Simulation summary

* isolated K⁰–Zn⁰ atom pair, classical trajectories on the repulsive branch of the lowest potential curve found, at the stated c.m. energy: scalar-relativistic LDA (remark: not checked against measurements) cross section for momentum transfer at an energy of 100 eV 3.41 Å², cross section for momentum transfer at an energy of 300 eV 1.96 Å², cross section for momentum transfer at an energy of 1000 eV 1.02 Å², cross section for momentum transfer at an energy of 3000 eV 0.503 Å²